DFT results

Formula	System	Functional	Density of states within about 0.4 eV of the Fermi energy [states/eV per atom]
C15 TiCo2	Ti-site Na (Na_Ti), 1 of 8 replaced	DFT (r2SCAN)	1.287